Simulation summary

gaseous Sn(NHMe)4, name: tetrakis(methylamido)tin; G0W0@ωB97X-D3(BJ)//ωB97X-D3(BJ) (remark: not checked against measurements); E_B of occupied level 8 (numbered from the HOMO, degenerate levels grouped) 13.9 eV; E_B of occupied level 9 (numbered from the HOMO, degenerate levels grouped) 14.1 eV; E_B of occupied level 10 (numbered from the HOMO, degenerate levels grouped) 14.6 eV; E_B of occupied level 11 (numbered from the HOMO, degenerate levels grouped) 14.8 eV; E_B of occupied level 12 (numbered from the HOMO, degenerate levels grouped) 15.2 eV; E_B of occupied level 13 (numbered from the HOMO, degenerate levels grouped) 15.5 eV